Q: What does r²SCAN+rVV10 give for Lu_Ga substitutional defect at the 180° DW on (213̄0) in wz-GaN (IDB* model, kink interval 2½ cells, step mechanism: kink motion, charge: 0, wall area per defect: 87 Å²)?
A: The min. Lu bond length (most stable DW site) is 2.12 Å, the Bader atomic charge of Lu in the minimum-energy configuration at the domain wall is 1.96 e, the distance from Lu to its nearest bonded neighbour in the preferred domain is 2.13 Å and the Bader charge of Lu in its preferred domain is 1.95 e.